Calculated properties

Q: What does r2SCAN meta-GGA give for the magnesium aluminum antimonide Mg14AlSb (No. 187)?
A: The 3p-projected electron count per Al site in the occupied bands is 3.5, the occupied Al 3p band center relative to the Fermi level is -2.65 eV, the 5s-projected electron count per Sb site in the occupied bands is 1.9, the occupied Sb 5s band center relative to the Fermi level is -9.78 eV, the 5p-projected electron count per Sb site in the occupied bands is 4.7 and the occupied Sb 5p band center relative to the Fermi level is -3.46 eV.

Task: estimate the r2SCAN meta-GGA result for Y5Rh2Sn intermetallic (No. 140).
Answer: 5p-projected electron count per Sn site in the occupied bands 3.3 and occupied Sn 5p band center relative to the Fermi level -2.18 eV

Q: What does r2SCAN meta-GGA give for TiPd9Sb2 (P4/mmm)?
A: The 3d-projected electron count per Ti site in the occupied bands is 2.6, the occupied Ti 3d band center relative to the Fermi level is -2.79 eV, the 4d-projected electron count per Pd site in the occupied bands is 9.3, the occupied Pd 4d band center relative to the Fermi level is -3.22 eV, the 5s-projected electron count per Sb site in the occupied bands is 1.6 and the occupied Sb 5s band center relative to the Fermi level is -10.16 eV.

Task: estimate the r2SCAN+rVV10 result for HfP2Se6 (No. 146).
Answer: 5d-projected electron count per Hf site in the occupied bands 2.6, 3p-projected electron count per P site in the occupied bands 3.0, 4p-projected electron count per Se site in the occupied bands 4.4 and VBM-referenced center of mass of the occupied Se 4p partial DOS -2.15 eV